Crystal & System & Theory & Remark & Core-level Zn 2p3/2 binding energy (from the vacuum level of the adsorbate-free surface, calibrated to one measured line) [eV] \\
\hline
fluorinated wurtzite-phase ZnO(10$\bar{1}$0) carrying 11.9 F/nm² & surface Zn atom (bonded to 2 F and 3 O; 1.3 Å below the adsorbate-free surface's top heavy atom) beside reacted XeF2 (split into FXe (on O) and F (on Zn)), adsorbate coverage of 0.75 per nm² & r2SCAN ΔSCF on r2SCAN+rVV10 geometries & its lab check passed, but had no case like this; the surface is metastable, as it has a lower form; its calibration, in a metal, may not carry over; other products may be lower & 1028.43 \\